{"formula": "BaCu2As2", "sg": "P4/nmm", "case": "+3.6% shear strain between [001] and [100]", "xc": "HSE06", "lowest optical phonon at the zone centre (negative if imaginary) [cm⁻¹]": 66.74}
{"formula": "TiSi2C3", "sg": "P3m1", "case": "at 10 GPa", "xc": "PBEsol", "lowest optical phonon at the zone centre (negative if imaginary) [cm⁻¹]": 118.2, "mean lattice thermal conductivity at 300 K [W/(m K)]": 125.7, "lattice thermal conductivity across the c axis at 300 K [W/(m K)]": 162.2, "mean lattice thermal conductivity at 300 K with a single isotope of each element [W/(m K)]": 143.2}
{"formula": "RbZnInBr₆", "sg": "P312, No. 149", "xc": "r2SCAN+D3(BJ)-ATM", "lowest optical phonon at the zone centre (negative if imaginary) [cm⁻¹]": 45.48, "mean electronic relative permittivity": 3.156, "long-wavelength refractive index (mean over directions)": 1.776, "birefringence (extraordinary less ordinary index)": -0.167}
{"formula": "CdZnSeTe", "sg": "Cc, No. 9", "xc": "PET-OMAD-S (machine-learned potential)", "lowest optical phonon at the zone centre (negative if imaginary) [cm⁻¹]": 42.47}
{"formula": "MgLaSn₂", "sg": "P4/mmm, No. 123", "xc": "optB88-vdW", "lowest optical phonon at the zone centre (negative if imaginary) [cm⁻¹]": 61.65}
{"formula": "antiperovskite Sc₃InN", "sg": "Pm3̄m, No. 221", "case": "-1.2% strain applied along the [110] axis", "xc": "HISS", "lowest optical phonon at the zone centre (negative if imaginary) [cm⁻¹]": 159.4}
{"formula": "BaSrPdGa", "sg": "R3m, No. 160", "case": "pressure: 2 GPa", "xc": "PBEsol", "lowest optical phonon at the zone centre (negative if imaginary) [cm⁻¹]": 60.24}
{"formula": "In₂Al₃P₄As", "sg": "R3m, No. 160", "case": "lattice fixed to that of In₂Ga₃P₄As", "xc": "r2SCAN", "lowest optical phonon at the zone centre (negative if imaginary) [cm⁻¹]": 42.52}